{"compound": "the reaction CHCHC* → CHC* + CH* on Si-terminated tetragonal WSi2(112)", "method": "harmonic transition-state theory on RPBE//rev-vdW-DF2", "remark": "a much lower path may exist", "log10(kf/s⁻¹) at 200 °C": -12.2, "log10(kf/s⁻¹) at 300 °C": -7.8, "log10(kf/s⁻¹) at 400 °C": -4.7}
{"compound": "the reaction MoO(NH3)Cl2* → MoO(HCl)(NH2)Cl* on Mo/N-terminated β-Mo2N(001)", "method": "harmonic transition-state theory on r2SCAN+rVV10//rev-vdW-DF2", "remark": "the same calculation in rev-vdW-DF2 missed its lab check on barriers; may include the slab's own magnetism; only an estimate, as no saddle converged", "log10(kf/s⁻¹) at 200 °C": -7.3, "log10(kf/s⁻¹) at 300 °C": -3.8, "log10(kf/s⁻¹) at 400 °C": -1.3, "log₁₀ of the backward rate constant kb (s⁻¹) at 300 °C": 8.9}
{"compound": "the reaction SiCl3I* → SiCl3* + I* on Si-terminated C49-TiSi2(021) (axes a < c < b)", "method": "harmonic transition-state theory on rev-vdW-DF2", "remark": "this method missed its lab check on barriers", "log10(kf/s⁻¹) at 200 °C": 11.9, "log10(kf/s⁻¹) at 300 °C": 12.1, "log10(kf/s⁻¹) at 400 °C": 12.2, "log₁₀(k_−1/s⁻¹), reverse step, per site with θ = 1 for each reacting adsorbate, T = 300 °C": -1.0, "base-10 logarithm of the reactive sticking coefficient at 300 °C": -1.3}
{"compound": "bond-breaking step HCOOH* → CHOH* + oxygen adatom on rhodium (111) with a preadsorbed CH2CHCH2 density of 3.0 nm⁻²", "system": "simulation cell of 1.01 nm² in the surface plane", "method": "harmonic transition-state theory on optB88-vdW//rev-vdW-DF2", "remark": "the same calculation in rev-vdW-DF2 missed its lab check on clean surfaces' barriers", "log10(kf/s⁻¹) at 200 °C": 3.4, "log10(kf/s⁻¹) at 300 °C": 5.0, "log10(kf/s⁻¹) at 400 °C": 6.1, "log₁₀(k_−1/s⁻¹), reverse step, per site with θ = 1 for each reacting adsorbate, T = 300 °C": 6.6, "log10 γ (reaction probability per gas-phase collision with the surface, no blocking by the layer, 300 °C)": -6.8}
{"compound": "the reaction COOH* → COH* + O* on Mo(321)", "method": "harmonic transition-state theory on rev-vdW-DF2", "remark": "this method missed its lab check on barriers", "log10(kf/s⁻¹) at 200 °C": 7.3, "log10(kf/s⁻¹) at 300 °C": 8.2, "log10(kf/s⁻¹) at 400 °C": 8.9, "log₁₀(k_−1/s⁻¹), reverse step, per site with θ = 1 for each reacting adsorbate, T = 300 °C": -3.0}
{"compound": "the reaction AlH(iPr-amd)* → Al(iPr-amd)* + H* on Al/Ni-terminated NiAl(110)", "system": "iPr-amd: N,N'-diisopropylacetamidinate", "method": "harmonic transition-state theory on r2SCAN+rVV10//rev-vdW-DF2", "remark": "the same calculation in rev-vdW-DF2 missed its lab check on barriers", "log10(kf/s⁻¹) at 200 °C": 12.2, "log10(kf/s⁻¹) at 300 °C": 12.4, "log10(kf/s⁻¹) at 400 °C": 12.5, "log₁₀(k_−1/s⁻¹), reverse step, per site with θ = 1 for each reacting adsorbate, T = 300 °C": 11.1}
{"compound": "the reaction TiF2* + H* → TiF* + HF* on Al-terminated Al3Ti(110)", "method": "harmonic transition-state theory on optB88-vdW//rev-vdW-DF2", "remark": "the same calculation in rev-vdW-DF2 missed its lab check on barriers; the saddle is only one stage's, and another may be higher; DFT didn't follow the whole path", "log10(kf/s⁻¹) at 200 °C, per site at unit coverages": -10.7, "log10(kf/s⁻¹) at 300 °C, per site at unit coverages": -6.3, "log10(kf/s⁻¹) at 400 °C, per site at unit coverages": -3.2, "log₁₀(k_−1/s⁻¹), reverse step, per site with θ = 1 for each reacting adsorbate, T = 300 °C": 10.4}
{"compound": "the reaction SiHCl2* → SiCl2* + H* on Si-terminated NbSi2(10-12)", "method": "harmonic transition-state theory on rev-vdW-DF2", "remark": "this method missed its lab check on barriers", "log10(kf/s⁻¹) at 200 °C": 11.2, "log10(kf/s⁻¹) at 300 °C": 11.6, "log10(kf/s⁻¹) at 400 °C": 11.9, "log₁₀(k_−1/s⁻¹), reverse step, per site with θ = 1 for each reacting adsorbate, T = 300 °C": 9.2}
{"compound": "reaction Zn(Me-amd)(C2H5)* → Zn(Me-amd)* + C2H5* on Ir(111)", "system": "Me-amd: N,N'-dimethylacetamidinate", "method": "harmonic transition-state theory on rev-vdW-DF2", "remark": "this method missed its lab check on barriers; an earlier saddle may be higher", "log10(kf/s⁻¹) at 200 °C": 9.1, "log10(kf/s⁻¹) at 300 °C": 9.7, "log10(kf/s⁻¹) at 400 °C": 10.1, "log₁₀(k_−1/s⁻¹), reverse step, per site with θ = 1 for each reacting adsorbate, T = 300 °C": 5.4, "base-10 logarithm of the reactive sticking coefficient at 300 °C": 0.0}
{"compound": "reaction cyclo[CH2CH2CHCHCH]* → CpH* + H* on Al-terminated γ-TiAl(110)", "method": "harmonic transition-state theory on optB88-vdW//rev-vdW-DF2", "remark": "the same calculation in rev-vdW-DF2 missed its lab check on barriers", "log10(kf/s⁻¹) at 200 °C": 4.2, "log10(kf/s⁻¹) at 300 °C": 5.8, "log10(kf/s⁻¹) at 400 °C": 6.9, "log₁₀(k_−1/s⁻¹), reverse step, per site with θ = 1 for each reacting adsorbate, T = 300 °C": 4.9}
{"compound": "the reaction H2O* → OH* + H* on Al/Ir-terminated IrAl(110)", "method": "harmonic transition-state theory on rev-vdW-DF2", "remark": "this method missed its lab check on barriers", "log10(kf/s⁻¹) at 200 °C": 8.7, "log10(kf/s⁻¹) at 300 °C": 9.3, "log10(kf/s⁻¹) at 400 °C": 9.8, "log₁₀(k_−1/s⁻¹), reverse step, per site with θ = 1 for each reacting adsorbate, T = 300 °C": 3.4, "base-10 logarithm of the reactive sticking coefficient at 300 °C": -1.1}
{"compound": "the reaction Ta(NH2)Cl3* → Ta(NH)Cl3* + H* on N-terminated ε-TaN(10-11)", "method": "harmonic transition-state theory on RPBE//rev-vdW-DF2", "remark": "the saddle is mainly another motion than the bond's breaking; further bonds break past the saddle", "log10(kf/s⁻¹) at 200 °C": 3.1, "log10(kf/s⁻¹) at 300 °C": 4.8, "log10(kf/s⁻¹) at 400 °C": 6.0, "log₁₀(k_−1/s⁻¹), reverse step, per site with θ = 1 for each reacting adsorbate, T = 300 °C": -6.5}
{"compound": "step in which adsorbed MoO2Br2 and adsorbed SiI3 react to give adsorbed MoO2Br and adsorbed SiBrI3 on Si-terminated Mo3Si(110)", "method": "harmonic transition-state theory on optB88-vdW//rev-vdW-DF2", "remark": "the same calculation in rev-vdW-DF2 missed its lab check on barriers; a much lower path may exist; only an estimate, as no saddle converged", "log10(kf/s⁻¹) at 200 °C, per site at unit coverages": 0.3, "log10(kf/s⁻¹) at 300 °C, per site at unit coverages": 2.5, "log10(kf/s⁻¹) at 400 °C, per site at unit coverages": 4.0, "log₁₀(k_−1/s⁻¹), reverse step, per site with θ = 1 for each reacting adsorbate, T = 300 °C": 6.0}
{"compound": "SiClN(CH3)2(ads) → SiN(CH3)2(ads) + Cl(ads) on hexagonal MoSi2(10-11) (Si termination)", "method": "harmonic transition-state theory on r2SCAN+rVV10//rev-vdW-DF2", "remark": "the same calculation in rev-vdW-DF2 missed its lab check on barriers", "log10(kf/s⁻¹) at 200 °C": 6.8, "log10(kf/s⁻¹) at 300 °C": 8.0, "log10(kf/s⁻¹) at 400 °C": 8.8, "log₁₀(k_−1/s⁻¹), reverse step, per site with θ = 1 for each reacting adsorbate, T = 300 °C": 3.6}
{"compound": "Ru(CH2C(CH)CH2)(C6H6)* → Ru(C6H6)* + CH2C(CH)CH2* on Ru(0001)", "method": "harmonic transition-state theory on RPBE//rev-vdW-DF2", "log10(kf/s⁻¹) at 200 °C": 10.0, "log10(kf/s⁻¹) at 300 °C": 10.5, "log10(kf/s⁻¹) at 400 °C": 10.9, "log₁₀(k_−1/s⁻¹), reverse step, per site with θ = 1 for each reacting adsorbate, T = 300 °C": 8.6}
{"compound": "surface reaction TiBr2(ads) + H(ads) → TiBr(ads) + HBr(ads) on N/Ti-terminated TiN(100)", "method": "harmonic transition-state theory on RPBE//rev-vdW-DF2", "remark": "freeing the products takes more than this barrier; probably too high; only an estimate, as no saddle converged; a reactant or product has no intact minimum", "log10(kf/s⁻¹) at 200 °C, per site at unit coverages": -10.6, "log10(kf/s⁻¹) at 300 °C, per site at unit coverages": -6.3, "log10(kf/s⁻¹) at 400 °C, per site at unit coverages": -3.2}
{"compound": "reaction Cu(Me-amd)* + O* → Cu(CH3NC(CH3)NCH2)* + OH* on Cu(111)", "system": "Me-amd: N,N'-dimethylacetamidinate", "method": "harmonic transition-state theory on rev-vdW-DF2", "remark": "this method missed its lab check on barriers", "log10(kf/s⁻¹) at 200 °C, per site at unit coverages": 5.9, "log10(kf/s⁻¹) at 300 °C, per site at unit coverages": 7.1, "log10(kf/s⁻¹) at 400 °C, per site at unit coverages": 8.0, "log₁₀(k_−1/s⁻¹), reverse step, per site with θ = 1 for each reacting adsorbate, T = 300 °C": 6.1}
{"compound": "decomposition of adsorbed SiH3CH3 to adsorbed CH3 and adsorbed SiH3 on Ni/Si-terminated NiSi(111)", "method": "harmonic transition-state theory on RPBE//rev-vdW-DF2", "remark": "the reactant is unbound in this method, so this means little", "log10(kf/s⁻¹) at 200 °C": -4.4, "log10(kf/s⁻¹) at 300 °C": -1.6, "log10(kf/s⁻¹) at 400 °C": 0.3}
{"compound": "AlBr3(ads) → AlBr2(ads) + Br(ads) on the W(110) surface", "method": "harmonic transition-state theory on RPBE//rev-vdW-DF2", "remark": "a pose with a barely broken bond is lower", "log10(kf/s⁻¹) at 200 °C": 12.2, "log10(kf/s⁻¹) at 300 °C": 12.3, "log10(kf/s⁻¹) at 400 °C": 12.3}
{"compound": "RuCl2(CO)3* → RuCl(CO)3* + Cl* on the Al-terminated RuAl(100) surface", "method": "harmonic transition-state theory on r2SCAN+rVV10//rev-vdW-DF2", "remark": "the same calculation in rev-vdW-DF2 missed its lab check on barriers; it probably has a faster way to split; no saddle, as the path falls straight to the products", "log10(kf/s⁻¹) at 200 °C": 9.9, "log10(kf/s⁻¹) at 300 °C": 10.4, "log10(kf/s⁻¹) at 400 °C": 10.7, "log₁₀(k_−1/s⁻¹), reverse step, per site with θ = 1 for each reacting adsorbate, T = 300 °C": 4.4, "base-10 logarithm of the reactive sticking coefficient at 300 °C": 0.0}
{"compound": "SiCl2SiCl3* dissociation to SiCl3* + SiCl2* on TaSi2(10-12)-Si", "method": "harmonic transition-state theory on r2SCAN+rVV10//rev-vdW-DF2", "remark": "the same calculation in rev-vdW-DF2 missed its lab check on barriers", "log10(kf/s⁻¹) at 200 °C": 5.5, "log10(kf/s⁻¹) at 300 °C": 6.7, "log10(kf/s⁻¹) at 400 °C": 7.5, "log₁₀(k_−1/s⁻¹), reverse step, per site with θ = 1 for each reacting adsorbate, T = 300 °C": 3.3}
{"compound": "bond scission in TiI4* yielding TiI3* + I* on Si-terminated TiSi(210) (axes chosen so that b < c < a)", "method": "harmonic transition-state theory on RPBE//rev-vdW-DF2", "log10(kf/s⁻¹) at 200 °C": 12.3, "log10(kf/s⁻¹) at 300 °C": 12.3, "log10(kf/s⁻¹) at 400 °C": 12.3, "log₁₀(k_−1/s⁻¹), reverse step, per site with θ = 1 for each reacting adsorbate, T = 300 °C": 9.0, "base-10 logarithm of the reactive sticking coefficient at 300 °C": 0.0}
{"compound": "formation of C2* and C* from CCC* on the Si-terminated (011) facet of RhSi in the MnP structure (axis convention b < a < c)", "method": "harmonic transition-state theory on r2SCAN+rVV10//rev-vdW-DF2", "remark": "the same calculation in rev-vdW-DF2 missed its lab check on barriers", "log10(kf/s⁻¹) at 200 °C": -11.8, "log10(kf/s⁻¹) at 300 °C": -7.5, "log10(kf/s⁻¹) at 400 °C": -4.4, "log₁₀(k_−1/s⁻¹), reverse step, per site with θ = 1 for each reacting adsorbate, T = 300 °C": -1.3}
{"compound": "reaction Ta((CH3)3CN)(N(CH3)2)3* → Ta((CH3)3CN)(CH3NCH2)(N(CH3)2)2* + H* on Al-terminated Al3Ta(110)", "method": "harmonic transition-state theory on optB88-vdW//rev-vdW-DF2", "remark": "the same calculation in rev-vdW-DF2 missed its lab check on barriers; the barrier may be too low, as DFT didn't follow the whole path", "log10(kf/s⁻¹) at 200 °C": 1.0, "log10(kf/s⁻¹) at 300 °C": 3.0, "log10(kf/s⁻¹) at 400 °C": 4.4, "log₁₀(k_−1/s⁻¹), reverse step, per site with θ = 1 for each reacting adsorbate, T = 300 °C": 2.5, "base-10 logarithm of the reactive sticking coefficient at 300 °C": 0.0}
{"compound": "decomposition of chemisorbed or physisorbed Al(CH3)Cl to surface-bound Al(CH3) and Cl on Al/Co-terminated CoAl(110)", "method": "harmonic transition-state theory on rev-vdW-DF2", "remark": "this method missed its lab check on barriers", "log10(kf/s⁻¹) at 200 °C": 11.2, "log10(kf/s⁻¹) at 300 °C": 11.4, "log10(kf/s⁻¹) at 400 °C": 11.5, "log₁₀(k_−1/s⁻¹), reverse step, per site with θ = 1 for each reacting adsorbate, T = 300 °C": 9.0}
{"compound": "dissociation of SiI3OC(CH3)(CHC(CH3)(O))* into acac* and SiI3* on Si-terminated CoSi2(111)", "system": "acac: acetylacetonate", "method": "harmonic transition-state theory on rev-vdW-DF2", "remark": "this method missed its lab check on barriers; a lower, chelated state may have been missed; only an estimate, as no saddle converged", "log10(kf/s⁻¹) at 200 °C": 7.7, "log10(kf/s⁻¹) at 300 °C": 8.8, "log10(kf/s⁻¹) at 400 °C": 9.6}
{"compound": "the reaction Co(cyclo[C(CHCH3)CHCHCHCH])* → Co* + cyclo[C(CHCH3)CHCHCHCH]* on Co(0001)", "method": "harmonic transition-state theory on RPBE//rev-vdW-DF2", "log10(kf/s⁻¹) at 200 °C": 8.7, "log10(kf/s⁻¹) at 300 °C": 9.3, "log10(kf/s⁻¹) at 400 °C": 9.8, "log₁₀(k_−1/s⁻¹), reverse step, per site with θ = 1 for each reacting adsorbate, T = 300 °C": 9.2}
{"compound": "surface step Al(CH3)3* + ScCl3* → Al(CH3)3Cl* + ScCl2* on the Al/Sc-terminated (111) face of Al3Sc", "method": "harmonic transition-state theory on r2SCAN+rVV10//rev-vdW-DF2", "remark": "the same calculation in rev-vdW-DF2 missed its lab check on barriers; only an estimate, as no saddle converged", "log10(kf/s⁻¹) at 200 °C, per site at unit coverages": 0.5, "log10(kf/s⁻¹) at 300 °C, per site at unit coverages": 2.4, "log10(kf/s⁻¹) at 400 °C, per site at unit coverages": 3.8}